Simulation summary

Task: estimate the r²SCAN+rVV10 result for an N atom (bonded to 2 C and Si, and to Ga of the surface) of intact adsorbed SiH2(NEt2)2 on OH-terminated amorphous InGaZnO$_4$ (6.9 OH nm⁻²) (coverage 0.43 per nm²) (remark: one small patch, and a learned potential made the glass; the surface is metastable, as it has a lower form; at best metastable, as a reacted form is lower; a bond of the surface opens).
Answer: bond length d(N-C) 1.50 Å, bond length d(N-Si) 1.99 Å, adsorbate–substrate bond distance d(N–Ga) 1.99 Å and vertical distance above the highest heavy atom of the adsorbate-free surface 0.9 Å

Q: What does r²SCAN+rVV10 give for an N atom (in a molecule with no bond to the surface; bonded to 2 C and Zr; accepting an H bond from O; one of 3 alike) of intact adsorbed ZrCp(NMe2)3 on α-cristobalite SiO$_2$(101) surface with 4.9 single silanol groups per nm² (coverage 0.61 per nm²) (remark: at best metastable, as a reacted form is lower)?
A: The bond length d(N-C) is 1.47 Å, the bond length d(N-Zr) is 2.18 Å, the H···A hydrogen-bond length (accepted from O) is 1.43 Å and the vertical distance above the highest heavy atom of the adsorbate-free surface is 2.0 Å.